Simulation summary

Q: What does r²SCAN with half a core hole give for an O atom (neighbours Ga at 1.88 Å (which has 4 O), In at 1.99 Å (4 O), Zn at 2.01 Å (4 O)) in amorphous InGaZnO4 of low density (5.24 g/cm³) (defect-free, quenched sample 3, 1 eV broadening, energy scale calibrated to ZnO's measured peak) (remark: such values missed their lab check; a learned potential made the glass)?
A: The oxygen K-edge photoabsorption onset (defined by σ reaching 0.25 Mb) is 530.83 eV, the center of gravity of the O K-edge absorption from 528 to 548 eV is 538.91 eV, the position of the 1st of 2 absorption peaks at the O K edge is 535.7 eV and the energy of the 2nd of 2 maxima in the oxygen K-edge X-ray absorption spectrum is 542.9 eV.